Computed values

Within r2SCAN molecular dynamics, a PKA on the Ga sublattice of cubic gallium antimonide (GaSb) (space group F-43m) (bonded to 4 Sb, 144-atom cell at 0 K, kicked about 3° off [100], 53° from pointing at a bonded neighbour, on a line that passes 2.0 Å from the Sb atom 4.7 Å ahead, one trajectory after a recoil of 13.1 eV) is found to have a time of maximum potential energy of 228.3 fs, a distance of the primary knock-on atom (PKA) from its initial position when the potential energy is highest of 4.57 angstrom, a Ga–Ga distance of closest approach in the simulation cell of 2.01 angstrom, a d_min(Ga–Sb) reached in the cell of 2.14 angstrom and a Sb–Sb distance of closest approach in the simulation cell of 2.66 angstrom.
A recoiling P atom in GaP (space group F-43m) (bonded to 4 Ga, 144-atom cell at 0 K, kicked about 3° off [100], 52° from pointing at a bonded neighbour, on a line that passes 1.8 Å from the Ga atom 4.2 Å ahead, one trajectory after a recoil of 13.1 eV) was studied in r2SCAN molecular dynamics, where its time of maximum potential energy equals 78.6 fs, its distance of the primary knock-on atom (PKA) from its initial position when the potential energy is highest equals 3.34 angstrom, its Ga–Ga distance of closest approach in the simulation cell equals 2.51 angstrom, its d_min(Ga–P) reached in the cell equals 1.95 angstrom and its P–P distance of closest approach in the simulation cell equals 2.01 angstrom.